Computed values

Mn₂CrSe₆ (C2/m, #12), absolute temperature 300 K; r2SCAN+rVV10; frequency ω at which the normalized cumulative κL reaches 50%: 55 1/cm; frequency ω at which the normalized cumulative κL reaches 90%: 101 1/cm
CaYBiSe₄ (P2/m, #10); r2SCAN+rVV10 and r2SCAN; ν of the strongest IR band: 190 1/cm; IIR of the strongest band: 430 km/mol; total infrared intensity: 2326 km/mol; highest polar LO phonon frequency: 245 1/cm